{"compound": "La2Co17", "space_group": "R-3m", "method": "PBEsol, harmonic", "lowest Γ-point optical phonon frequency (PBEsol, negative if imaginary) [cm-1]": 84, "highest Γ-point phonon frequency without LO-TO splitting (PBEsol) [cm-1]": 321, "lowest cell-doubling zone-boundary phonon frequency from PBEsol (imaginary frequencies given as negative) [cm-1]": 67, "largest imaginary phonon frequency from PBEsol (shown as negative, 0 if none) [cm-1]": 0, "highest phonon frequency calculated with PBEsol [cm-1]": 330, "average phonon frequency (PBEsol) [cm-1]": 184}
{"compound": "Heusler Cu₂MnSn", "method": "PBEsol, harmonic", "lowest Γ-point optical phonon frequency (PBEsol, negative if imaginary) [cm-1]": 134, "highest Γ-point phonon frequency without LO-TO splitting (PBEsol) [cm-1]": 189, "lowest cell-doubling zone-boundary phonon frequency from PBEsol (imaginary frequencies given as negative) [cm-1]": -37, "largest imaginary phonon frequency from PBEsol (shown as negative, 0 if none) [cm-1]": -37, "highest phonon frequency calculated with PBEsol [cm-1]": 220}
{"compound": "TiIn", "space_group": "P4/mmm", "method": "PBEsol, harmonic", "lowest Γ-point optical phonon frequency (PBEsol, negative if imaginary) [cm-1]": 172, "highest Γ-point phonon frequency without LO-TO splitting (PBEsol) [cm-1]": 240, "lowest cell-doubling zone-boundary phonon frequency from PBEsol (imaginary frequencies given as negative) [cm-1]": 92, "largest imaginary phonon frequency from PBEsol (shown as negative, 0 if none) [cm-1]": 0, "highest phonon frequency calculated with PBEsol [cm-1]": 275, "average phonon frequency (PBEsol) [cm-1]": 164}
{"compound": "titanium molybdenum nitride (TiMoN₂)", "space_group": "No. 123", "method": "PBEsol, harmonic", "lowest Γ-point optical phonon frequency (PBEsol, negative if imaginary) [cm-1]": -229, "highest Γ-point phonon frequency without LO-TO splitting (PBEsol) [cm-1]": 524, "lowest cell-doubling zone-boundary phonon frequency from PBEsol (imaginary frequencies given as negative) [cm-1]": -339, "largest imaginary phonon frequency from PBEsol (shown as negative, 0 if none) [cm-1]": -339, "highest phonon frequency calculated with PBEsol [cm-1]": 644}
{"compound": "intermetallic LaHg₃", "space_group": "No. 194", "method": "PBEsol, harmonic", "lowest Γ-point optical phonon frequency (PBEsol, negative if imaginary) [cm-1]": 3, "highest Γ-point phonon frequency without LO-TO splitting (PBEsol) [cm-1]": 126, "lowest cell-doubling zone-boundary phonon frequency from PBEsol (imaginary frequencies given as negative) [cm-1]": 19, "largest imaginary phonon frequency from PBEsol (shown as negative, 0 if none) [cm-1]": 0, "highest phonon frequency calculated with PBEsol [cm-1]": 126, "average phonon frequency (PBEsol) [cm-1]": 67}